Computed values

Crystal; Symmetry; Case; Functional; Remark; Result; measured
Cd2SeTe; #156; (11-20) surface, film thickness 4.4 Å; PBEsol; doubtful: it includes the strain energy of another functional's geometry; surface energy σ 0.23 J m-2; -
AgPdZn2; P2/m; -; LAK; -; electronic density of states near the Fermi level (within about 0.4 eV) 0.265 states/eV per atom; -
Pd4Si3Ge; #6; -; PET-MAD-S 1.6 (machine-learned potential); -; E_form -0.48 eV/atom; -
K2ClBr; #166; (10-10) surface, film thickness 7.6 Å; LDA; -; surface energy σ 0.41 J m-2; -
TaNbP2O10; #99; -; r²SCAN; -; "G_Hill 68.36 GPa; Young's modulus (Voigt–Reuss–Hill average) 174.0 GPa; highest zone-center phonon frequency of the computed cell 1181 cm-1; ΔH_mix relative to NbPO5 (P4/nmm) and TaPO5 (P4/nmm) 0.817 meV per atom; isotropic Poisson ratio (VRH) 0.272; v_L (polycrystal) 6.678 km s⁻¹"; -
Al12AgAu3; #229; -; PBE; -; "electronic density of states near the Fermi level (within about 0.4 eV) 0.413 states/eV per atom; ΔH_mix relative to Al3Ag (Pm-3m) and Al3Au (Pm-3m) 0.834 meV per atom"; -
ZrTiSiGe; #11; -; PET-MAD-S 1.6 (machine-learned potential); without LO-TO splitting; highest phonon wavenumber at q = 0 (without LO–TO splitting) 406 cm-1; -
MoReSe2S2; -; sheet; PBEsol; -; "mean nearest-neighbour (NN) spacing 2.418 angstrom; vertical distance between the top and bottom atoms 3.636 angstrom; unit-cell edge length a 6.260 angstrom; b lattice parameter 6.375 angstrom; average distance d_avg from S to the 3 nearest atoms 2.392 angstrom; average distance d_avg from Se to the 3 nearest atoms 2.529 angstrom"; -
ScHf2Nb; Pmm2; Na substituting for Hf (next to 6 Hf, 2 Nb and 4 Sc), 12.5% Na; PBE; -; electronic density of states near the Fermi level (within about 0.4 eV) 1.051 states/eV per atom; -
Li4AgCl5; #139; selenium on the chlorine site (Se_{Cl}) (next to 1 Ag and 5 Li), 20% Se substitution; PBE; doubtful; calculated largest energy gap near the Fermi level 1.724 eV; -
Al5P4As; #160; neutral aluminum vacancy (V_{Al}) (site 3 of 5), supercell of 30 atoms; LDA; doubtful: the moment doesn't fit the electron count, so bands are partly filled on this k-mesh; "total spin magnetic moment of the cell 1.667 μ_B; largest single-site spin moment (m_max) 0.418 μ_B"; -
K2ZnS2O6; #166; -; PW91; -; volume 14.3 Å3/atom; -
HgAlInS2Se2; #5; gallium on the mercury site (Ga_{Hg}), sublattice concentration 1/5; PET-OMat-S (machine-learned potential); -; substitution energy -0.71 eV; -
Ga3As2Sb; #44; -; HSE06@PBE; -; calculated minimum direct band gap 0.806 eV; -
SnZrS4; -; isolated sheet; PBEsol; -; ionization energy 6.51 eV; -
K3NaTe2O6; #147; -; PBEsol; -; volume 18.0 Å3/atom; -
NbC; -; (0001)-oriented slab, about 9 Å thick, with tantalum in place of the outermost niobium; PBE; -; "mean nearest-neighbour (NN) spacing 2.100 angstrom; vertical distance between the top and bottom atoms 6.789 angstrom; substituent–host nearest-neighbor distance in the film 2.052 angstrom"; -
Al2InGa3Sb6; #8; (010) surface, film thickness 6.6 Å; LDA; -; ionization energy 4.94 eV; -
L12 Pd3Fe; -; (111) surface, film thickness 8.8 Å; PBEsol; -; E_vac − E_F 5.11 eV; -
InGaMgO4; #160; (11-20) surface, film thickness 6.8 Å; LDA; doubtful: it includes the strain energy of another functional's geometry; surface energy σ 1.46 J m-2; -
InGaO3; #148; (0001) surface, film thickness 4.7 Å; PBEsol; -; calculated minimum direct band gap 1.429 eV; bulk InGaO3 (β-Ga2O3 type, C2/m): band gap = 3.3 eV (approximate)
InSbSTe2; R3m; sheet, 1 layer; LDA (VWN); -; calculated E_g 0.19 eV; -
K3SbSe4; #161; phosphorus on the selenium site (P_{Se}) (4-fold site), sublattice concentration 1/16; PBEsol; -; "unit-cell edge length a 11.46 angstrom; cell parameter along the c axis 13.26 angstrom; average distance from the dopant atom to the nearest neighboring atom 2.444 angstrom; ΔV_atom/V_atom -0.394 %"; -
MgCu2TiO4; C2/m; -; MACE-MPA-0 (machine-learned potential); -; "G_Hill 52.66 GPa; Young's modulus (Voigt–Reuss–Hill average) 139.4 GPa"; -
β-CuCl; -; -; PBEsol; -; E_form -0.42 eV/atom; CuCl (cubic, F-43m): formation enthalpy = -135 kJ/mol
HfTiO4; #13; (001) surface, film thickness 10.3 Å; RPBE; -; EA 3.69 eV; -
InSbSe3; R3m; -; PBEsol+D3(BJ); -; calculated E_g 0.23 eV; InSbSe3 (α, orthorhombic): band gap = 1.1 eV
GaAlN2; P3m1; neutral Ga-on-N antisite (next to 3 Al and 1 Ga), 36-atom cell; PBEsol; -; "calculated largest energy gap near the Fermi level 1.244 eV; calculated energy gap between occupied and unoccupied states 0.251 eV"; -
SrLa3Si8; #21; -; PBEsol; doubtful: it includes the strain energy of another functional's geometry; E_form -0.67 eV/atom; -
Hf2ZrS6; C2/m; sheet, 2 layers; PBE+D3(BJ); -; EA 5.27 eV; -
GeSn2SiO8; Imm2; -; PBE; -; volume 10.8 Å3/atom; -
TaWSi4; Cmmm; neutral Si-on-W antisite, 36-atom cell; PBEsol; -; electronic density of states near the Fermi level (within about 0.4 eV) 0.246 states/eV per atom; -